Computed values

Within PBE+D3(BJ), a neutral Ti-on-Sn antisite (Ti_Sn) in monoclinic TiSnTe₄ (P2/m, no. 10) (24 atoms/cell) is found to have a density of states within about 0.4 eV of the Fermi level of 0.563 states/eV per atom.
Si at the Ge position (Si_Ge) in orthorhombic Ni₂Ge (12.5% Si substitution) was studied in DFT (PBE), where its density of states within about 0.4 eV of the Fermi level equals 0.487 states/eV per atom.
Within DFT (PBEsol), As at the Sn position (As_Sn) in cubic Nb₃Sn (12.5% As substitution) (remark: doubtful) is found to have a density of states within about 0.4 eV of the Fermi level of 0.981 states/eV per atom.
orthorhombic WSiGe (Pmmn, no. 59) was studied in r2SCAN meta-GGA, where its density of states within about 0.4 eV of the Fermi level equals 0.159 states/eV per atom.
Within DFT-LDA, trigonal La₂ScTl₉ (P3̄m1, no. 164) is found to have a density of states within about 0.4 eV of the Fermi level of 0.539 states/eV per atom.
Sc2Al (P63/mmc) was studied in DFT (PBE) (remark: doubtful), where its density of states within about 0.4 eV of the Fermi level equals 1.067 states/eV per atom.
Within DFT-LDA, fluorite-type PtAl₂ is found to have a density of states within about 0.4 eV of the Fermi level of 0.396 states/eV per atom.
A neutral C vacancy (site 2 of 3) in Hf2Ti4C3N3 (C2) (36-atom cell) was studied in r2SCAN meta-GGA, where its density of states within about 0.4 eV of the Fermi level equals 0.293 states/eV per atom.
hexagonal BaCu (P6₃/mmc, no. 194) was studied in r2SCAN meta-GGA (remark: doubtful: the average over energy may be far from the value at the Fermi level itself, and can even change the other way), where its density of states within about 0.4 eV of the Fermi level equals 0.769 states/eV per atom.
Within DFT (PBEsol), orthorhombic ordered Si₁.₅Sn₀.₅C (Cmc2₁, no. 36) is found to have a density of states within about 0.4 eV of the Fermi level of 0.222 states/eV per atom.
A neutral Ge-on-Rh antisite (Ge_Rh) in B20 RhGe (P2₁3, no. 198) (32 atoms/cell) was studied in DFT (PBE), where its density of states within about 0.4 eV of the Fermi level equals 0.393 states/eV per atom.
A neutral vacancy on the Ga sublattice (V_Ga) in hexagonal Ti₂GaAs₃ (P6̄m2, no. 187) (24 atoms/cell) was studied in DFT (PBEsol), where its density of states within about 0.4 eV of the Fermi level equals 0.473 states/eV per atom.